Computed values

[ωB97M-V//r2SCAN+rVV10] ZrF4 in the amorphous phase, reaction ZrH4* → Zr vacancy + ZrH4(g) at a top Zr atom (originally bonded to 6 F), A = 1.39 nm² per surface cell (remark: not checked against measurements; one site of one small amorphous model): ΔE_des of the etch product = 4.13 eV
[r2SCAN ΔSCF] monoclinic HfO2(001) film with Ti3AlC(001) top and bottom electrodes, Ti atom (bonded to 2 C at 2.02 Å, 1 O at 2.05 Å and 2 Al at 2.83 to 2.91 Å; bonded to the added O; 2.2 Å into the electrode from the electrode's other outer plane) at interstitial O (4.1 Å into the electrode from the electrode's outer plane) in a stack (remark: atoms' shifts narrowly missed their lab check; one small model of the interface; the stack's own moments are left out): Ti 2p3/2 CEBE (zero at E_F, scale calibrated to one measured line) = 454.30 eV, Ti 2p core-level shift (CLS) referenced to the mean binding energy within the electrode in the absence of the defect = 0.12 eV
[harmonic transition-state theory on optB88-vdW//rev-vdW-DF2] cyclo[CCH2CH2CHCHCHCH2CH]_ad + O_ad → cyclo[CCH2CH2CCHCH2CHCH]_ad + OH_ad on the (100) surface of Ir (remark: the same calculation in rev-vdW-DF2 missed its lab check on barriers): lg(k_f/s⁻¹) at 200 °C, site-normalised, unit coverages = 4.8, lg(k_f/s⁻¹) at 300 °C, site-normalised, unit coverages = 6.1, lg(k_f/s⁻¹) at 400 °C, site-normalised, unit coverages = 7.1, log10 of the reverse rate constant in s⁻¹ at 300 °C, per site at unit coverages = 4.3
[HSE06 on r2SCAN geometries] amorphous In-Ga-Zn-O (In:Ga:Zn = 4:1:1), O atom (bonded to 3 In and 1 Zn; 3.99 Å from the defect) at interstitial H (charge -1; as a hydroxyl; nearest metals In at 2.5 Å, In at 2.5 Å, Zn at 2.5 Å, In at 2.8 Å and In at 3.0 Å) (remark: such values missed their lab check; a learned potential made the glass; metals trap two of the electrons, and in HSE06 such forms are almost never as stable as charge +1; includes a lasting rearrangement of the glass): ¹⁷O quadrupolar coupling constant C_Q = -2.16 MHz
[r²SCAN] germanium (space group Fd-3m, No. 227), ordered alloy with Bi substituting for 1 of 16 Ge atoms, charge-neutral Ge15Bi cell with F-43m symmetry, under [111] uniaxial tensile stress, remaining stresses zero: ε_trans along [1-10] at ε_axial = +1% = -0.3 %, ε_trans along [1-10] at ε_axial = +2.5% = -0.6 %, ε_trans along [1-10] at ε_axial = +5% = -1.0 %, ε_trans along [1-10] at ε_axial = +7.5% = -1.4 %, ε_trans along [1-10] at ε_axial = +10% = -1.6 %, ε_trans along [1-10] at ε_axial = +11.2% = -1.8 %
[r2SCAN+rVV10//rev-vdW-DF2] CH2OH adsorbate on the Mo(321) slab with a pre-existing adlayer of 2.4 Cp rings/nm², lateral cell area: 1.67 nm² (remark: the same calculation in rev-vdW-DF2 missed its lab check on clean surfaces; the layer has a lower arrangement that the search missed): E_form (ref. CH4(g), H2O(g), H2(g)) = 0.88 eV
[PBE0-D3(BJ)/SMD//B3LYP-D4] hydrolysis of the Hf–O bond in the HfO2 cluster model Hf(OH)3-OHf(OH)3 by H2O in aqueous solution, pure-water hydrolysis, 2 explicit water molecules added (remark: this method missed its lab check; the change with temperature is unreliable; the metal has fewer neighbors than in many solids, so may react far more easily than its film; the metal may hold too few waters; ωB97M-V's barriers on metals are below measured ones; forms with a further bridge, which can be much lower, were left out): log10 of the per-bond transition state theory rate in s⁻¹ at 80 °C in pure H2O = 6.2, log10 of the per-bond transition state theory rate in s⁻¹ at 160 °C in pure H2O = 7.4
[r2SCAN on HSE06 geometries] wurtzite aluminium nitride, complex formed by a Ca atom occupying an Al lattice site and a Ca atom occupying an Al lattice site, charge -1, spin 1/2, about Cs symmetry, nucleus: Ca with 5 N at 2.17 to 2.81 Å, part of the defect, 2.27 Å from the atom with the most spin: C_Q(⁴³Ca) = -3.72 MHz, ∫(ρ↑ − ρ↓) dV over the atom's Voronoi cell = 0.010 electrons
[GGA-PBEsol] Mo incorporated on an interfacial Al lattice site in a commensurate Al3Sc(111)/Ru(0001) heterostructure, 1 solute per 0.87 nm², 3:13 surface unit cell match, twist angle 16.1°, Ru strain 2.7% and 2.7% (remark: not checked against measurements; an idealized interface, with no sites tried inside the Ru): segregation energy at the most stable site, relative to a substitutional site in bulk Al3Sc (negative = favorable segregation) = -0.15 eV
[HSE06 ΔSCF on r2SCAN geometries] a-InZnO (In:Zn = 5:1), In atom (with a share of the trapped electrons; neighbours O at 2.09, 2.11, 2.16 and 2.19 Å; nearest metal Zn at 2.98 Å; 2.12 Å from the defect) at an O vacancy (charge 0; the missing O was bonded to 3 In and 1 Zn; nearest metals In at 2.1 Å, Zn at 2.1 Å, In at 2.1 Å, In at 2.4 Å and In at 3.8 Å) (remark: not checked against measurements; a learned potential made the glass; it may ionize in a larger cell): indium 3d core-level binding energy minus its mean value in the film without defects = -0.43 eV
[harmonic transition-state theory on RPBE//rev-vdW-DF2] decomposition of WCl5* to WCl4* + Cl* over silicon-terminated tetragonal WSi2(112) with preadsorbed iodine (5.6 atoms/nm²), lateral cell area: 1.24 nm² (remark: the surface itself rearranges; the layer rearranges into a higher form than its reference, and a lower one may exist; the layer has a lower arrangement that the search missed; may include a further rebuilding of the surface; may be too fast, as any rise to the separated fragments isn't counted; the reactant is unbound in this method, so this means little): log10 of the forward rate constant in s⁻¹ at 200 °C = 13.0, log10 of the forward rate constant in s⁻¹ at 300 °C = 13.1, log10 of the forward rate constant in s⁻¹ at 400 °C = 13.1
[G0W0@ωB97X-D3(BJ)//ωB97X-D3(BJ)] gaseous Nb(NtBu)Br2, name: dibromo(tert-butylimido)niobium (remark: not checked against measurements): BE of occupied level 19 (levels counted from the highest, degeneracies grouped) = 23.4 eV, BE of occupied level 20 (levels counted from the highest, degeneracies grouped) = 27.0 eV
[RPBE] Co at the Ir(111)/Ti(0001) coincidence interface, 1 solute per 1.02 nm², 16:13 surface unit cell match, twist angle 13.9°, Ti strain 2.7% and 2.7% (remark: the same calculation in r2SCAN missed its lab check; an idealized interface, with no sites tried inside the Ti; the interface's composition is only metastable; a lower structure may exist; the conductor would break within itself first): change in Griffith work of interfacial separation per solute atom (Rice-Wang, negative if embrittling), solute on the titanium fracture surface = -0.05 eV
[r2SCAN on HSE06 geometries] wurtzite GaN (space group P63mc), B on Ga's site next to Mn on Ga's site, charge +1, spin 3/2, about C1 symmetry, nucleus: Ga with 4 N at 1.93 to 2.00 Å, 3.25 Å from the atom with the most spin (remark: the isotropic part lacks core polarization; in a test radical the isotropic part was over 25% off the all-electron value): isotropic hyperfine parameter a(⁶⁹Ga) = 29.1 MHz, ⁶⁹Ga anisotropic hyperfine parameter b (A∥ = a + 2b) = 1.72 MHz
[r2SCAN-D4//ωB97X-D3(BJ)] gas-phase dissociative ionization e⁻ + Sb(SiMe3)Cl2 → Sb(SiMe3)Cl + Cl⁺ + 2 e⁻ (remark: not checked against measurements): thermochemical onset at 0 K = 16.38 eV
[r2SCAN+rVV10] adsorbate-free Y2O3(111) (bixbyite), top Y atom (originally bonded to 5 O) carrying 2 acnac (the surface has 2 H on its O atoms; acnac = 4-iminopent-2-en-2-olate), A = 1.94 nm² per surface cell (remark: a state may be metastable): Y Bader charge = 2.20 e, combined Bader charge of the ligands = -1.69 e, outward relaxation of the Y atom = 0.05 Å, shortest bond distance from the Y atom to the surface = 2.17 Å, remaining surface coordination of the Y atom, ligands excluded = 4
[HSE] θ-aluminum(III) oxide (space group C2/m, No. 12), complex formed by a Hf atom occupying an Al lattice site and an O monovacancy, most stable geometry for each charge state (remark: not checked against measurements): lowest principal value of the elastic dipole tensor for q = +1, E_F = E_VBM (positive = expansive) = 7.8 eV, intermediate principal value of the elastic dipole tensor (positive = expansive) for charge state +1, Fermi level at the VBM = 9.9 eV, maximum eigenvalue of the elastic dipole tensor P_ij for q = +1 and E_F = E_VBM (positive = expansive) = 10.6 eV
[r2SCAN with half a core hole] amorphous In-Ga-Zn-O (In:Ga:Zn = 1:1:2), O atom (neighbours Ga at 1.83 Å (which has 4 O), Ga at 1.85 Å (4 O), Zn at 2.14 Å (4 O); 3.19 Å from the defect) at an O vacancy (charge 0; the missing O was bonded to 1 In and 2 Zn; nearest metals Zn at 1.9 Å, Zn at 2.0 Å, Ga at 2.7 Å, In at 2.7 Å and Zn at 3.5 Å), spectrum broadened by 1 eV, photon energies calibrated using the experimental ZnO peak (remark: not checked against measurements; a learned potential made the glass): X-ray absorption cross-section σ at O K-edge peak 1 of 4 = 1.19 Mb, σ_peak (O K-edge, 2nd of 4 peaks) = 1.15 Mb, O K-edge absorption cross section at the 3rd of 4 peaks = 0.82 Mb, oxygen K-edge X-ray absorption cross section at peak 4 of 4 = 0.61 Mb
[LC-ωPBE-D3(BJ)/SMD//B3LYP-D4] aqueous-phase scission of the zirconium–oxygen bond in Zr(OH)3-OZr(OH)3 (a molecular model for ZrO2) by the HF2⁻ ion, 1 M etchant, 3 more waters treated explicitly, bond from the metal to the incoming group forms first (remark: this method missed its lab check; includes the metal's uptake of water; the metal may hold too few waters; forms with a further bridge, which can be much lower, were left out): G(product complex) − G(separated reactants) at 25 °C = -130.4 kJ mol⁻¹
[HSE06 ΔSCF on r2SCAN+rVV10 geometries] clean (-111)-oriented monoclinic HfO2 surface, surface Hf atom (bonded to 5 O, and to Cl of the adsorbate; 0.8 Å below the adsorbate-free surface's top heavy atom) beside the adsorbed product of the step TiCl3* → TiCl2* + Cl* (earlier: TiCl4 dissociates at its bond to Cl), coverage = 0.76/nm2 (remark: its lab check passed, but had no case like this; the product may have lower forms; less sure for a transition metal in a compound): Hf 4f7/2 CLS relative to the substrate component = 0.06 eV
[optB88-vdW//rev-vdW-DF2] the reaction WOF4* + Si(CH3)3* → WOF3* + SiF(CH3)3* on W(110) (remark: the same calculation in rev-vdW-DF2 missed its lab check; the path may rise further; a lower minimum lies just before the saddle; only an estimate, as no saddle converged; further bonds break past the saddle): E_a relative to separately adsorbed reactants = 1.12 eV
[r2SCAN+rVV10 on rescaled rev-vdW-DF2 geometries] interstitial S beneath the Al-terminated (110) surface of γ-TiAl, indices of the four-atom cell, 1.5 S atoms/nm², most stable site up to 2.15 Å deep (remark: the same calculation in rev-vdW-DF2 missed its lab check on pure metals; the slab may have a lower magnetic state; metastable, as a structure with a displaced host atom lies lower): S absorption energy relative to H2S(g) − H2(g) (negative if exothermic) = 0.13 eV, relative energy vs. surface S = 2.41 eV
[transition-state theory on r2SCAN+rVV10] amorphous La2Si2O7, reaction Si-O + H2 → Si-H + H-O of one molecule with one Si-O bond, at one 1.61 Å bond picked as typical, with the attacked Si bonded to 4 O, and the leaving O to 1 Si and 2 La at angles of 100° and 143° to the bond (remark: not checked against measurements; a learned potential made the glass; the search is unsure in glasses with a metal; the attacked bond doesn't fully break; no tunnelling or back reaction): log10 of the number of reactions per bond per second at 400 °C when equilibrated with the gas at 1 bar = -12.2, log10 of the number of reactions per bond per second at 900 °C when equilibrated with the gas at 1 bar = -4.3
[RPBE on r2SCAN geometries] TaC (space group Fm-3m), Sb migration by the vacancy mechanism, on Ta's site, paired with a vacancy of Ta, rich limits set by the pure elements or spontaneous vacancies, ignoring other compounds (remark: the same calculation in r2SCAN missed its lab check; diffusion in real samples may be far faster): Q with thermal equilibrium vacancies (Ta-rich limit) = 7.36 eV, Q with thermal equilibrium vacancies (C-rich limit) = 6.95 eV
[transition-state theory with Eckart tunneling on ωB97M-V//ωB97X-D3(BJ)] gas-phase abstraction by OH from Co(tmeda)Cl2, giving Co(CH3N(CH2)CH2CH2N(CH3)CH3)Cl2 and H2O, tmeda: tetramethylethylenediamine (remark: not checked against measurements; spin-contaminated; a far lower saddle may exist; overstated, as the saddle lies below the reactants): high-pressure-limit log₁₀(reaction efficiency per collision) at 100 °C = -1.2, high-pressure-limit log₁₀(reaction efficiency per collision) at 200 °C = -1.9, high-pressure-limit log₁₀(reaction efficiency per collision) at 300 °C = -2.4, high-pressure-limit log₁₀(reaction efficiency per collision) at 400 °C = -2.7
[ωB97M-V//r2SCAN+rVV10] SnF4 (001), ligand transfer F* + BCl3 → Cl* + BFCl2, which hands Cl to a top Sn atom (originally bonded to 6 F; already with 1 Cl in place of as many F), A = 1.65 nm² per surface cell (remark: not checked against measurements): adsorption energy of the unreacted molecule (negative = exothermic) = -0.29 eV, reaction energy from the separated reactants to the adsorbed products, before desorption = 0.34 eV, net reaction energy including product desorption, relative to the separated reactants, for the lowest-energy surface form found = 0.04 eV
[DD-RSH-CAM] zinc-blende InSb (space group F-43m), Ag on In's site (remark: a further charge may be stable; a charge may not be stable; this method missed its lab check): lower end of the stable charge-state range = -2 e
[r²SCAN] metallic silver (space group Fm-3m, No. 225), complex formed by interstitial C and the vacancy: ΔV_rel, 216-site supercell = 2.9 Å^3, shortest defect–Ag distance = 2.14 Å, C–vacancy-centre distance = 1.95 Å, net atomic charge of the C defect atom from Bader analysis = -0.67 e
[r2SCAN+rVV10] monoclinic ZrO2, space group P21/c, with Sc on 12.5% and Mo on 6.25% of cation sites, stress-free, Zr26Sc4Mo2O64 SQS supercell, one configuration: average Bader charge of Sc = 2.12 e, average Bader charge of Zr = 2.68 e, average Bader charge of Mo = 2.84 e, average Bader charge of O = -1.31 e
[r2SCAN on r2SCAN+rVV10 geometries] glassy MgSiO3, one triplet O2 molecule, most stable site in a single supercell, center 2.25 Å from the nearest unperturbed host atom, shortest guest–host distance d(O–Mg) = 2.48 Å (remark: not checked against measurements; a learned potential made the glass; the search can miss sites where the gas takes an electron or reacts): insertion energy (from the gas phase, negative when bound) = 0.57 eV
[HSE] Ga-site vacancy near the interface of Al2O3 on GaAs(001) terminated by Ga, interface 1, upper (001) surface of GaAs, cation-terminated, adjoining Al2O3: site 0.8 Å within GaAs, bonded to 2 As + 2 O (remark: one site in one model; includes a wider rearrangement of the stack; not converged with the cell's size; this method missed its lab check; includes rebonding): configuration coordinate displacement ΔQ for the +1/-1 transition = 20.0 amu^½ Å
[a mean-field microkinetic model on r2SCAN+rVV10//rev-vdW-DF2 (worse than guessing on published processes)] thermal atomic layer deposition of NiSi on NiSi(010) (Ni/Si-terminated, axes b < a < c), doses Ni(CH2CHCH2)2, Si2Cl6, H2 in sequence, doses: 10 Pa for 2 s then 100 Pa for 10 s then 100 Pa for 10 s, with 5 s purges (remark: this model missed its lab check; growth from the precursor alone may be false; the precursor already loosens a ligand as it lands; the model has no sink for the precursor's carbon, so any that stays limits growth; saturation is unsure, as dense layers rebuild the surface; no growth of NiSi; that may be false, as this functional puts deposition too far uphill; not yet steady): net number of Ni atoms deposited per unit area per cycle at 100 °C = 0.00 atoms/nm², net number of Si atoms deposited per unit area per cycle at 100 °C = 0.00 atoms/nm²